Q: What does PBEsol on HSE06 geometries give for a vacancy on the silicon sublattice in zircon (ZrSiO₄) (charge 0, spin 1, about C1 symmetry, nucleus: O with 1 Si at 1.64 Å and 2 Zr at 2.17 to 2.24 Å, 2.65 Å from the atom with the most spin) (remark: a lower, rearranged state exists; the state is in doubt)?
A: The isotropic ¹⁷O HFCC is -2.76 MHz, the ¹⁷O dipolar hyperfine coupling T (A∥ = a_iso + 2T) is -2.61 MHz, the electric quadrupole interaction constant eQV_zz/h of O-17 is -2.16 MHz and the Voronoi spin population of the atom is 0.029 electrons.

Q: What does hybrid DFT (HSE06) give for iron at an interstitial site in ordered In₀.₅Al₀.₅P (P4̄m2) (remark: a lower state may be missing; this method missed its lab check on levels)?
A: The luminescence band width at 300 K for capture of an electron by the defect with charge +2 is 0.23 eV.

Task: estimate the BEEF-vdW on rev-vdW-DF2 geometries result for an ordered monolayer of the thiol C4H10S (R-SH → RS* + H*, R = butyl, H* on a surface anion) on bare RuO2(110) (5.1 molecules per nm², 2 per cell) (remark: not checked against measurements; r2SCAN+rVV10's magnetism here may be an artefact; without spin, though the layer may be magnetic).
Answer: grafting energy per molecule from the vapour onto the ungrafted surface (favourable when negative) -1.59 eV

Q: What does DFT (LDA) give for polar orthorhombic (Pca21) Hf₀.₅Zr₀.₅O₂ with Ti on 12.5% of the cation sites (0% biaxially strained (111) film, disorder represented by a single Hf₁₄Zr₁₄Ti₄O₆₄ SQS, concerted polarization flip, polar and spacer layers exchanging roles) (remark: not checked against measurements)?
A: The end-point energy difference of the switching path (final minus initial) at fixed dopant arrangement is 0.6 meV per formula unit and the ½ΔP on switching, c-axis component is 58.0 μC/cm2.

Q: What does optB88-vdW//rev-vdW-DF2 give for ScCl₃* + H* ⟶ ScCl₂* + HCl* on the mixed Sc-Si termination of ScSi(010) with axes c < a < b (remark: the same calculation in rev-vdW-DF2 missed its lab check; freeing the products takes more than this barrier; the path's real top is probably higher; only an estimate, as no saddle converged; a reactant or product has no intact minimum)?
A: The transition-state energy relative to the separately adsorbed reactants is 3.21 eV.

Q: What does hybrid DFT (HSE06) give for vanadium substituting for silicon in silicon carbodiimide nitride (Si₂CN₄) (Aea2) (remark: the carriers may be the host's own; a charge may not be stable; this method missed its lab check)?
A: The minimum stable charge q_min is -2 e.

Task: estimate the RPBE//rev-vdW-DF2 result for the formation of Mo(PF₃)₃* and NH₂* from Mo(NH₂)(PF₃)₃* on the Mo/N-terminated (001) facet of β-phase Mo₂N.
Answer: activation barrier relative to the adsorbed reactant 0.85 eV

Task: estimate the rev-vdW-DF2 result for Ga adatom on free-standing monolayer 2H-WSe₂.
Answer: q at EF = E_VBM + Eg/2 1 e

Q: What does PBEsol ΔSCF on r²SCAN geometries give for Al on Y's site next to Zr on Y's site in cubic Y2O3 (Ia-3) (charge -1, on the Y site with 6 O at 2.25 to 2.33 Å, atom: O with 1 Al at 1.86 Å, 1 Zr at 2.23 Å and 2 Y at 2.34 to 2.45 Å, 1.9 Å from the defect) (remark: such values missed their lab check)?
A: The ΔEB(O 1s) relative to the perfect crystal is 0.11 eV.

Task: estimate the hybrid DFT (HSE06) result for a pair made of gallium substituting for hafnium and a vacancy on the oxygen sublattice in ordered Hf₀.₅Zr₀.₅O₂ (Pc) (polar orthorhombic phase, Hf and Zr in alternate (001) planes, charge 0, spin 1/2, on the O site with 2 Hf and 1 Zr at a mean 2.11 Å, about C1 symmetry, nucleus: Hf with 6 O at 2.00 to 2.23 Å, 3.97 Å from the atom with the most spin) (remark: this charge is never the stable one).
Answer: Voronoi spin population of the atom 0.052 electrons, site-projected net spin of p character (PAW sphere) 0.001 electrons and d-orbital spin population in the atom's PAW sphere 0.016 electrons

Task: estimate the r²SCAN+rVV10 result for the band of the umbrella of SiH3 bonded to O (mixed with the Si-O stretch of O bonded to Hf and Si; one mode per cell) at the reacting site after the step Hf-O-H* + SiH3(NiPr2) → Hf-O-SiH3* + HNiPr2 (earlier: HfCl4 binds at O-H and loses Cl as HCl, then H2O replaces the grafted group's Cl with OH, releasing HCl (three times)) on α-cristobalite SiO2(101) with 4.9 single silanols per nm² (1.6 nm² cell) (remark: not checked against measurements; the product may have lower forms).
Answer: IIR per cell (E ⊥ surface) 580 km/mol

Task: estimate the DFT (r2SCAN) result for a pair made of carbon substituting for oxygen and zirconium substituting for aluminum in α-aluminum(III) oxide (R3̄c) (charge +1, atom: C with 1 O at 1.71 Å, 3 Al at 1.97 to 2.03 Å and 1 Zr at 2.16 Å, part of the defect).
Answer: net Bader charge on C in the ground state -1.52 e